Calculated properties

Ca4IrPt [C2/c], (001) surface, 7.8 Å film | MS-PBEl | density of states within about 0.2 eV of the Fermi energy: 0.606 states/eV per atom
C1 Nb2 Si1 [P6_3/mmc, No. 194], (11-20) facet, film thickness 4.8 Å | GGA-PBEsol | density of states within about 0.2 eV of the Fermi energy: 0.399 states/eV per atom
Co-Pt-Ni compound CoPt2Ni3 [Cm, No. 8], (010) facet, film thickness 5.3 Å | r²SCAN | density of states within about 0.2 eV of the Fermi energy: 0.814 states/eV per atom | spin polarisation near the Fermi level: -51.66 % | maximum site-projected spin moment: 2.227 Bohr magnetons
Ta-Fe compound TaFe [Pm-3m, No. 221], (110) facet, film thickness 4.3 Å | GGA-PBEsol | density of states within about 0.2 eV of the Fermi energy: 0.884 states/eV per atom | maximum site-projected spin moment: 0.000 Bohr magnetons
MnP-type tungsten phosphide, (110) facet, film thickness 8.4 Å | rev-vdW-DF2 | density of states within about 0.2 eV of the Fermi energy: 0.585 states/eV per atom
Ag-Zn compound Ag4Zn [C2/m, No. 12], (110) facet, film thickness 10.2 Å | HSEsol | density of states within about 0.2 eV of the Fermi energy: 0.271 states/eV per atom
Ba-Sr-Zn compound BaSr2Zn4 [Immm, No. 71] | N12 | density of states within about 0.2 eV of the Fermi energy: 0.927 states/eV per atom
Mo-Co-Al compound Mo3Co3Al2 [R32, No. 155] | HSE12s | density of states within about 0.2 eV of the Fermi energy: 0.696 states/eV per atom
Mg-Ag-Sn compound MgAg8Sn2 [C2/m, No. 12], (110) facet, film thickness 11.8 Å | r²SCAN | density of states within about 0.2 eV of the Fermi energy: 0.328 states/eV per atom
YPt2Sn, (10-10) film, about 12 Å thick, with Ni for the outermost Pt | HISS | density of states within about 0.2 eV of the Fermi energy: 0.277 states/eV per atom
Mg3PtAu2 [P4/mmm], (101) surface, 12.1 Å film | DFT-LDA (remark: doubtful) | density of states within about 0.2 eV of the Fermi energy: 0.323 states/eV per atom
WRu6Al5 [Cmmm], (010) surface, 12.7 Å film | HSE | density of states within about 0.2 eV of the Fermi energy: 0.326 states/eV per atom
Sr-Mg-In compound Sr3MgIn2, film with its surfaces parallel to the (110) planes, film thickness ~9 Å | SOGGA | density of states within about 0.2 eV of the Fermi energy: 1.028 states/eV per atom
Pt-Au-Zn compound Pt3AuZn2 [P4/mmm, No. 123], (110) facet, film thickness 10.1 Å | GGA-PBEsol (remark: doubtful) | density of states within about 0.2 eV of the Fermi energy: 0.334 states/eV per atom
MoCr, (110) film, about 10 Å thick, with Ti for the outermost Cr | HSE | density of states within about 0.2 eV of the Fermi energy: 0.420 states/eV per atom
Ru-Co-Ag compound RuCo2Ag [P3m1, No. 156], (11-20) facet, film thickness 3.9 Å | GGA-PBEsol | density of states within about 0.2 eV of the Fermi energy: 1.196 states/eV per atom | spin polarisation near the Fermi level: -25.71 % | maximum site-projected spin moment: 1.911 Bohr magnetons
Ag-Al compound Ag8Al [I4/mmm, No. 139], (100) facet, film thickness 8.5 Å | GGA-PBEsol | density of states within about 0.2 eV of the Fermi energy: 0.313 states/eV per atom
Pd-Au compound PdAu, film with its surfaces parallel to the (100) planes, thickness ≈ 9 Å, indexed as {0001} in the underlying hexagonal cell, Hg substituted for the outermost Au | DFT-LDA (remark: doubtful: the cells may differ in a second way, such as a distortion that only some of them made, so their differences needn't come from the stated change) | density of states within about 0.2 eV of the Fermi energy: 0.551 states/eV per atom
La2SnO (lanthanum tin oxide), film with its surfaces parallel to the (001) planes, ~9 Å thick, indexed on the ordered crystal's axes, outermost La replaced by Y | MGGAC | density of states within about 0.2 eV of the Fermi energy: 0.215 states/eV per atom
Y-Ni-In compound Y3NiIn5, film with its surfaces parallel to the (10-10) planes, ~13 Å thick, indexed on the ordered crystal's axes, outermost In replaced by Cd | HISS | density of states within about 0.2 eV of the Fermi energy: 0.417 states/eV per atom
Hf-Co-Pd compound Hf6CoPd2 [Amm2, No. 38] | r2SCAN+rVV10 | density of states within about 0.2 eV of the Fermi energy: 0.981 states/eV per atom
La-Y-Ru-Cu compound LaYRuCu, film with its surfaces parallel to the (110) planes, thickness ~7 Å, Au replacing the outermost Cu atoms | WC | density of states within about 0.2 eV of the Fermi energy: 0.634 states/eV per atom
La3Ga2Ge4 (lanthanum gallium germanide), film with its surfaces parallel to the (001) planes, ~8 Å thick, indexed on the ordered crystal's axes, outermost Ga replaced by Sn | GGA-PBEsol | density of states within about 0.2 eV of the Fermi energy: 0.398 states/eV per atom
fluorite-type PtSn2, (110) facet, film thickness 6.8 Å | r2SCAN+SOC | density of states within about 0.2 eV of the Fermi energy: 0.544 states/eV per atom
NpPd2Ge2 (neptunium palladium germanide) [I4/mmm, No. 139] | DFT-LDA | density of states within about 0.2 eV of the Fermi energy: 2.254 states/eV per atom | spin polarisation near the Fermi level: 67.13 % | maximum site-projected spin moment: 3.521 Bohr magnetons
yttrium disilicide, film with its surfaces parallel to the (110) planes, thickness ~8 Å, La replacing the outermost Y atoms | GGA-PBEsol | density of states within about 0.2 eV of the Fermi energy: 0.441 states/eV per atom
Ta-W-Mo compound TaW2Mo [Immm, No. 71], (010) facet, film thickness 6.7 Å | DFT-LDA | density of states within about 0.2 eV of the Fermi energy: 0.983 states/eV per atom
Zr-Ir-Ni-Al compound ZrIrNiAl [F-43m, No. 216], (110) facet, film thickness 4.4 Å | DFT-LDA | density of states within about 0.2 eV of the Fermi energy: 0.875 states/eV per atom
Fe-Rh-In compound FeRh2In [Fm-3m, No. 225], (110) facet, film thickness 6.5 Å | r2SCAN+rVV10 | density of states within about 0.2 eV of the Fermi energy: 0.568 states/eV per atom | spin polarisation near the Fermi level: -50.10 % | maximum site-projected spin moment: 3.521 Bohr magnetons
Y-Hf-Ru compound YHf4Ru5 [P4/mmm, No. 123], (110) facet, film thickness 6.9 Å | GGA-PBEsol | density of states within about 0.2 eV of the Fermi energy: 0.910 states/eV per atom
Ca-Mg-Y compound Ca3Mg4Y2, film with its surfaces parallel to the (0001) planes, ~10 Å thick, indexed on the ordered crystal's axes, outermost Ca replaced by Sr | LDA (VWN) | density of states within about 0.2 eV of the Fermi energy: 1.058 states/eV per atom
perovskite SrIrO3 [Pnma, No. 62], (001) facet, film thickness 5.5 Å | r²SCAN | density of states within about 0.2 eV of the Fermi energy: 0.652 states/eV per atom